Experiment gives unstrained SnS2 (P-3m1) a density of 4.5 g/cm³ (288 to 298 K). Experiment gives unstrained SnS2 (berndtite-4H, P63mc) a = 3.65, c = 11.8 Å. Within r2SCAN+D3(BJ), 4H-stannic sulfide (under biaxial strain of +3% in the (0001) plane) is found to have a unit-cell parameter a of 3.768 angstrom, a c-axis lattice parameter of 11.62 angstrom, a mass density of 4.248 g/cc, an average nearest-neighbor distance of 2.599 angstrom, a shortest S–X distance (X in the first shell) of 2.599 angstrom and a largest S–ligand distance in the first coordination shell of 2.600 angstrom.